{"compound": "ordered Mg₁.₅Hg₀.₅SnSe₄", "space_group": "C2/m, monoclinic", "method": "r²SCAN+rVV10", "shear modulus [GPa]": 25, "Young's modulus of elasticity [GPa]": 63}
{"compound": "RbK₃PO₃N", "space_group": "P2₁3, cubic", "method": "r²SCAN", "cell volume per atom [A^3/atom]": 20}
{"compound": "Ti₄ON₃", "space_group": "Pm3̄m, cubic", "method": "r²SCAN", "bulk elastic modulus [GPa]": 284}
{"compound": "Ca2SnGeN4", "space_group": "I-4", "method": "GGA-PBEsol", "hydrogenic donor ionization energy ED [meV]": 19.6, "aB* of a hydrogen-like donor [angstrom]": 24.3, "static dielectric constant for point-charge screening": 15.2}
{"compound": "ordered In₀.₂Al₀.₈N", "space_group": "I4̄, tetragonal", "method": "r²SCAN", "shear modulus [GPa]": 112, "Young's modulus of elasticity [GPa]": 283}
{"compound": "TiBeB(112̄8) surface", "space_group": "P6₃/mmc, hexagonal", "method": "r²SCAN", "work function φ [eV]": 4.2}
{"compound": "Ti₃Al₇", "space_group": "C2/m, monoclinic", "method": "GGA-PBEsol", "shear modulus [GPa]": 80, "Young's modulus of elasticity [GPa]": 194}
{"compound": "Hf₃Os₂Pb₂", "space_group": "I4/mmm, tetragonal", "method": "r²SCAN", "ΔEf [eV atom⁻¹]": -0.4}
{"compound": "Pd₅Pb₃(021) surface", "space_group": "Pmma, orthorhombic", "method": "r²SCAN", "work function φ [eV]": 4.2}
{"compound": "lithium hexafluorogallate", "space_group": "Ia3̄, cubic", "method": "r²SCAN+rVV10", "bulk elastic modulus [GPa]": 65}
{"compound": "K₁₂Ti₁₁WS₃₀", "space_group": "P1, triclinic", "method": "r²SCANh", "remark": "the magnetic order is undecided", "largest atomic magnetic moment [μB]": 0.80, "magnetisation μ0M [T]": 0.02}
{"compound": "Th₂CH₂", "space_group": "P3̄m1, trigonal", "method": "GGA-PBEsol", "mass density [g/cm³]": 10.30, "E_compound − E_competing phases [meV atom⁻¹]": -82, "total density of states (TDOS) at EF [per eV per atom]": 0.23}
{"compound": "Ba₅MgSc₂Mo₂O₁₅", "space_group": "Immm, orthorhombic", "method": "HSE06 (on a learned potential's structures, which DFT didn't relax again where its forces were small, with any size correction from that potential's own relaxations, and in HSE06's lattice)", "Em (H_i, lowest-barrier path, HSE06) [eV]": 0.32}
{"compound": "Ga₈Al₇Ge₂SiAs₁₄(100) surface", "space_group": "Fmm2, orthorhombic", "method": "r²SCAN", "remark": "on the Ga2Al2GeAs3 side of (100), N next to Al, H to Ge", "r2SCAN activation energy for dissociation of adsorbed NH₃ [eV]": 1.00, "DFT-r2SCAN transition-state energy for bond cleavage in NH₃ [eV]": -0.58, "r²SCAN co-adsorption energy of adjacent NH₃ fragments [eV]": -0.94}
{"compound": "Mo₂RuB₂(111) surface", "space_group": "P4/mbm, tetragonal", "method": "r²SCAN", "specific surface energy [J/m2]": 2.9}
{"compound": "aluminum orthoborate", "space_group": "C2/c, monoclinic", "method": "DD-RSH-CAM", "computed electronic band gap [eV]": 10.6}
{"compound": "Al₂GeTe", "space_group": "I4̄2d, tetragonal", "method": "r²SCAN", "ion-clamped dielectric constant (r²SCAN)": 10.04}
{"compound": "Zn₂InNbN₄", "space_group": "Pmn2₁, orthorhombic", "method": "r²SCAN+rVV10", "bulk elastic modulus [GPa]": 159}
{"compound": "βII-lithium cobalt silicate", "method": "r²SCAN+U", "total magnetic moment per atom [Bohr magnetons per atom]": 0.0}
{"compound": "NaZn₄Ga", "space_group": "P6̄m2, hexagonal", "method": "r²SCAN+rVV10", "bulk elastic modulus [GPa]": 61}
{"compound": "La₂Si₃O₉", "space_group": "P6₃/m, hexagonal", "method": "r²SCAN", "cell volume per atom [A^3/atom]": 14}
{"compound": "CuMn₂AlO₆(001) surface", "space_group": "C2/c, monoclinic", "system": "on: cation", "method": "r²SCAN+U", "ΔE_ads(CO) at a metal/metalloid cation site [eV]": -2.11, "ΔE_ads(H₂O) at a metal/metalloid cation site [eV]": -1.33, "adsorption energy difference (CO minus H₂O) at a metal or metalloid cation site [eV]": -0.78}
{"compound": "silver orthosilicate", "space_group": "P4₂/n, tetragonal", "method": "HSE", "computed smallest valence-to-conduction band separation at the same k-point [eV]": 2.41, "computed band-gap energy (incl. SOC) [eV]": 1.85}
{"compound": "Sn₂SiSe₄(210) surface", "space_group": "P2₁2₁2₁, orthorhombic", "method": "r²SCAN+rVV10", "specific surface energy [J/m2]": 0.3}
{"compound": "GaSnTaO₆", "space_group": "P4₂nm, tetragonal", "method": "DFT-LDA", "total magnetic moment per atom [Bohr magnetons per atom]": 0.0}
{"compound": "Hf₆W₃Mo₂Re₆Zn", "space_group": "C2, monoclinic", "method": "r²SCAN", "shear modulus [GPa]": 80, "Young's modulus of elasticity [GPa]": 214}
{"compound": "Al2(CN2)3", "space_group": "R-3c", "method": "r²SCAN", "total magnetic moment per atom [Bohr magnetons per atom]": 0.0}
{"compound": "La₂MgHfO₆", "space_group": "P2₁/c, monoclinic", "method": "HSE", "computed smallest valence-to-conduction band separation at the same k-point [eV]": 6.18}
{"compound": "CsGaSe₂", "space_group": "C2/c, monoclinic", "system": "Zn_{Ga} defect", "method": "the study of a defect (r²SCAN, against HSE06's band edges, with one trapped carrier's self-interaction removed)", "E_form (mid-gap Fermi level, growth conditions favoring the defect) [eV]": -0.13}
{"compound": "ordered BeTe₀.₂₅S₀.₇₅", "space_group": "Pmn2₁, orthorhombic", "method": "HSE06 with spin-orbit coupling where it matters, at 300 K", "hole density-of-states effective mass (HSE06) [m_e]": 0.72}
{"compound": "Hf₂Ta₈CuC₉N₂", "space_group": "R3̄m, rhombohedral", "method": "r²SCAN", "ΔEf [eV atom⁻¹]": -0.8}
{"compound": "In₈Te", "space_group": "P3̄m1, trigonal", "method": "r²SCAN+rVV10", "ΔEf [eV atom⁻¹]": -0.1}